Formula  Symmetry  Case  Theory  Remark  Result
N(CH3)3 adsorbed on Al/Cu-terminated θ-CuAl2(101)  -  -  optB88-vdW//rev-vdW-DF2  the same calculation in rev-vdW-DF2 missed its lab check on binding energies  harmonic ΔG_ads at 200 °C, 10 Pa 0.17 eV; harmonic ΔG_ads at 300 °C, 10 Pa 0.42 eV; harmonic ΔG_ads at 400 °C, 10 Pa 0.66 eV
vanadium aluminum carbide  No. 194  palladium-for-vanadium substitution (Pd_V)  DFT-r2SCAN  -  Pd magnetic moment 0 μB; defect relaxation volume 4.3 Å^3; d_min(Pd-C) 2.28 angstrom; d_min(Pd-Al) 2.51 angstrom; d_min(Pd-V) 2.91 angstrom
reaction Co(CO)4* → Co(CO)3* + CO* on Co/Si-terminated CoSi(100) precovered with 2.6 N(CH3)2 per nm²  -  in-plane cell area 1.17 nm²  harmonic transition-state theory on optB88-vdW//rev-vdW-DF2  the same calculation in rev-vdW-DF2 missed its lab check on clean surfaces' barriers; an adsorbed state may be short-lived; it may split as it lands; the barrier may be too high, as the path starts above the reactants' lowest state; the saddle is mainly another motion than the bond's breaking; may be too fast, as any rise to the separated fragments isn't counted  log10 kf(200 °C) in s⁻¹ 6.6; log10 kf(300 °C) in s⁻¹ 7.6; log10 kf(400 °C) in s⁻¹ 8.3
O_i near the amorphous SiO2/amorphous InGaZnO4 interface, model 2  -  6.3 Å into the amorphous InGaZnO4 from interface 2, bonded to 1 Ga + 1 In + 1 Zn at charge +2, bonded to 1 Ga + 1 In + 1 Zn at charge -2  DFT-HSE06  one site in one model; the defect moves or rebonds away from this site; not converged with the cell's size; its depth differs with its charge; this method missed its lab check  effective correlation energy U for defect charge q = -1 -0.72 eV
4H-silicon carbide  -  phosphorus–vacancy complex (P_C–Vac_C), on a hexagonal C lattice site and a quasi-cubic C lattice site, respectively, total spin moment 0 μB in the +1 charge state and 1 μB in the 0 charge state  DFT-r2SCAN  one charge is never the lowest (negative U)  mass-weighted atomic displacement between the relaxed +1 and 0 charge states 2.17 amu^½ Å; ΔR_max between charge states +1 and 0 0.28 angstrom
splitting of Ru(CH2CHCHCH2)(CO)3* into Ru(CH2CHCHCH2)(CO)2* and CO* on the (0001) face of ruthenium with preadsorbed hydrogen at 10.1 × 10¹⁴ cm⁻²  -  in-plane cell area 1.59 nm²  harmonic transition-state theory on optB88-vdW//rev-vdW-DF2  the same calculation in rev-vdW-DF2 missed its lab check on clean surfaces' barriers; a ligand is bound by another atom than usual; the search may have missed a lower arrangement of the layer; may be too fast, as any rise to the separated fragments isn't counted  log10 kf(200 °C) in s⁻¹ 9.1; log10 kf(300 °C) in s⁻¹ 9.8; log10 kf(400 °C) in s⁻¹ 10.3
C-type yttrium oxide  -  aluminum–zirconium complex (Al_Y–Zr_Y), charge 0, spin 1/2, on the Y site with 6 O at a mean 2.28 Å and the Y site with 6 O at a mean 2.28 Å, about C1 symmetry, nucleus: Y with 6 O at 2.24 to 2.39 Å, 3.84 Å from the atom with the most spin  PBEsol on HSE06 geometries  hardly checked against measurements for such a metal; the orbital term is left out, and may be large; the isotropic part lacks core polarization  isotropic hyperfine constant a of yttrium-89 -19.6 MHz; ⁸⁹Y dipolar hyperfine coupling constant T (A∥ = A_iso + 2T) -2.01 MHz
a-In–Ga–Zn–O with cation ratio In:Ga:Zn = 1:4:1  -  O atom (neighbours Zn at 1.95 Å (which has 5 O), Zn at 1.97 Å (4 O), Zn at 2.09 Å (4 O), In at 2.12 Å (5 O)), pristine, quenched model 4, 1 eV broadening, energies calibrated against the measured ZnO peak  r2SCAN with half a core hole  such values missed their lab check; a learned potential made the glass  O K-edge onset energy (σ = 0.25 Mb) 531.70 eV; intensity-weighted mean energy of the O K-edge absorption (528–548 eV) 539.03 eV; energy of the 1st of 3 peaks in the oxygen K-edge X-ray absorption spectrum 534.1 eV; O K-edge absorption peak energy (2nd of 3 peaks) 538.0 eV; O K-edge XANES peak position (peak 3 of 3) 543.1 eV
CF2 on the (101) surface of α-cristobalite SiO2 carrying 4.9 OCH3 groups per nm²  -  coverage 0.61 per nm², reacted: C2H3F2 (with CH3 from the surface, on O)  r2SCAN+rVV10  not checked against measurements; other products may be lower  reactive adsorption energy from the gas (negative if exothermic) -3.78 eV
monoclinic HfO2  P21/c  La on Hf's site next to interstitial Cu, charge -1, spin 1/2, about C1 symmetry, nucleus: Hf with 7 O at 2.03 to 2.29 Å, 4.31 Å from the atom with the most spin  DD-PBE0 on HSE06 geometries  this charge is never the stable one  site spin magnetisation (Voronoi-cell integration) 0.019 electrons
beta-gallium oxide  -  fluorine–iron complex (F_O–Fe_Ga), charge 0, spin 2, on the O site with 3 Ga at a mean 1.91 Å and the Ga site with 6 O at a mean 2.00 Å, about C1 symmetry, nucleus: O with 2 Ga at 1.81 to 1.82 Å and 1 Fe at 1.98 Å, 1.98 Å from the atom with the most spin  DD-PBE0 on HSE06 geometries  -  isotropic part of the ¹⁷O hyperfine tensor -12.2 MHz; anisotropic part b of the ¹⁷O hyperfine interaction (A∥ = a_iso + 2b) -1.07 MHz; ¹⁷O CQ 5.92 MHz; site spin magnetisation (Voronoi-cell integration) 0.061 electrons
the reaction CHCN* → CH* + CN* on Ni/Si-terminated NiSi(010) (axes b < a < c)  -  -  RPBE//rev-vdW-DF2  not checked against measurements  reaction energy with each species adsorbed separately -0.09 eV
monolayer H-WTe2 on a polar monolayer of α-In2Se3-type Ga2S3  -  1×1 on 1×1 cells, the polar layer strained to fit, the polar layer's dipole towards H-WTe2, which lies on its fourfold side  r2SCAN+rVV10  not checked against measurements  energy per unit area required to separate the layers 18.91 meV Å⁻²; vdW gap d_vdW (atomic plane to atomic plane) 3.380 angstrom; electrostatic potential difference (top vacuum minus bottom vacuum) 1.615 V; electron transfer from the polar layer to H-WTe2 -0.28 ×10¹² cm⁻²
hydroxylated α-Al2O3(0001), with 15.3 bridging OH per nm²  -  etch step *Al + *OH + HF(g) + HF(g) → *Al-F + HF(g) + H2O(g) (HF turning OH into H2O, with a second HF as the proton's relay), 1.37 nm² cell  RPBE//r2SCAN+rVV10  not checked against measurements  E_rxn at the best site found, isolated reactants to isolated products -0.83 eV
MoC  P-6m2  Mg migration by the vacancy mechanism, on Mo's site, paired with a vacancy of Mo  optB86b-vdW on r2SCAN geometries  the same calculation in r2SCAN missed its lab check  Ea for diffusion at constant cv 2.40 eV
amorphous AlOF  -  ligand transfer F* + Zn(CH3)2 → CH3* + ZnF(CH3), which hands CH3 to a top Al atom (originally bonded to 4 F and 2 O), 1.39 nm² cell  transition-state theory on RPBE//r2SCAN+rVV10  r2SCAN+rVV10 missed its lab check on barriers; a higher saddle may lie on the way; a lower path may exist; one site of one small amorphous model; the barrier may be largely the molecule's release from another site; the starting site has a lower form  log10 of the reaction rate per free site (s⁻¹) from the gas at 1 Torr and 150 °C -21.0; log10 of the reaction rate per free site (s⁻¹) from the gas at 1 Torr and 250 °C -16.9; log10 of the reaction rate per free site (s⁻¹) from the gas at 1 Torr and 350 °C -14.1
8-formula-unit perovskite BaZrO3 supercell with 1 Bi_Ba and 1 K_Ba  -  lowest-energy configuration found, zero stress, space group Pm, pseudocubic axes with a ≤ b ≤ c  DFT-PBEsol  the same calculation in r2SCAN+rVV10 missed its lab check; the cell is polar, so this may be a frozen ferroelectric's response  soft-mode frequency ωs in the a direction 127 cm⁻¹; soft-mode frequency ωs in the b direction 128 cm⁻¹; soft-mode frequency along the c axis 198 cm⁻¹; soft-mode dielectric strength normalised to the sum over all polar phonons (E ∥ a) 0.10; soft-mode share of the b-axis lattice permittivity 0.11; fractional soft-mode contribution to ε_ion along c 0.11
a-In–Ga–Zn–O with cation ratio In:Ga:Zn = 5:1:6  -  In atom (bonded to 5 O; 3.82 Å from the defect) at an O vacancy with one H 2.5 Å away (charge -1; as H on metal; the missing O was bonded to 2 In and 2 Zn; the metals nearest to the vacant site are In at 1.6 Å, In at 1.9 Å, In at 2.5 Å, Zn at 2.5 Å and Zn at 2.8 Å)  DFT-r2SCAN  not checked against measurements; a learned potential made the glass; it may ionize in a larger cell; metals trap two of the electrons, and in HSE06 such forms are almost never as stable as charge +1; includes a lasting rearrangement of the glass; without the cell's charged background, about 0.2 eV higher per unit of positive charge; with the core hole its sign may differ  initial-state ΔBE(In 1s) vs. the In mean in the defect-free film 0.40 eV; initial-state In 1s core-level shift (CLS) from the same atom's binding energy in the pristine structure 0.12 eV
antiferrodistortive strontium titanate  -  magnesium-for-titanium substitution (Mg_Ti), M_tot = 0 μ_B at q = 0, M_tot = 1 μ_B at q = -1, metastable state at q = -1  DD-r2SCAN  one charge is never the lowest (negative U); depends on the cell's size; may include a distortion of the host itself; from an extrapolated curve; such values missed their lab check  lattice relaxation energy in charge state 0, starting from the relaxed structure of charge state -1 3.70 eV; lattice relaxation energy in charge state -1, starting from the relaxed structure of charge state 0 4.34 eV
a-In–Ga–Zn–O with cation ratio In:Ga:Zn = 4:1:1  -  O atom (neighbours Zn at 1.90 Å (which has 4 O), Zn at 1.94 Å (4 O), In at 2.07 Å (5 O)), pristine, quenched model 6, 1 eV broadening, energies calibrated against the measured ZnO peak  LAK with a full core hole on r2SCAN geometries  such values missed their lab check; a learned potential made the glass  O K-edge onset energy (σ = 0.25 Mb) 531.25 eV; intensity-weighted mean energy of the O K-edge absorption (528–548 eV) 538.48 eV; energy of the 1st of 3 peaks in the oxygen K-edge X-ray absorption spectrum 534.2 eV; O K-edge absorption peak energy (2nd of 3 peaks) 537.3 eV; O K-edge XANES peak position (peak 3 of 3) 544.8 eV
Si(100)-(2×1), with one H on each dimer atom  -  reaction Si-H* + Mg(EtCp)2 → Si-Mg(EtCp)* + EtCpH (ligand exchange on a hydrogen-ended surface), 1.18 nm² cell  r2SCAN+rVV10  -  d_Mg–Si (newly formed bond, final state) 2.54 angstrom
S/TiN(100) with 16.8 S atoms nm⁻² adsorbed on the originally clean surface  -  reaction H2S(g) → S(surface) + H2(g), surface area of 0.71 nm² per cell  rev-vdW-DF2//r2SCAN+rVV10  not checked against measurements; a rebuilt layer, which a real surface needn't reach; the slab may be too thin  ΔEr averaged over coverage from 0 to this value -0.03 eV
monoclinic ZrO2(-111) hydroxylated to 4.5 bridging OH/nm²  -  reaction O-H* + ZnEt2 → O-ZnEt* + C2H6 (first ligand exchange), in-plane supercell area of 1.33 nm²  r2SCAN+rVV10  not checked against measurements  energy of reaction ΔEr (reactants and products both separated) -1.32 eV; E(separated products) − E(separated reactants) at the best site found -1.81 eV; relative energy of the adsorbed product state before desorption (separated reactants = 0) -1.60 eV; energy cost of releasing the product molecule from the surface into the gas phase 0.28 eV
rhodium silicide  No. 62  suspended (001)-oriented film, 1.28 nm in thickness,, 16-atomic-layer slab, Si-terminated on both sides, unrelaxed spacing of 0.93 Å to the subsurface Rh layer, T = 300 K, transport along [010], projected onto atomic spheres  DFT-r2SCAN  -  G_layer/G_total (ballistic, layer 7 from the top, Rh) 10.3 %; G_layer/G_total (ballistic, layer 8 from the top, Si) 1.2 %